Calculated properties

crystal & symmetry & case & theory & volume that one added Mn atom takes up [Å³] & change of the cell's net moment with one Mn atom added [μB] \\
\hline
Hg3BeSe4 & I-42m & interstitial Mn & r²SCAN+rVV10 & 16.8 & 4.87 \\
monoclinic Y$_2$C$_3$N$_6$ & C2/m & Mn in an interstitial position & DFT (r2SCAN) & 5.4 & 3.69 \\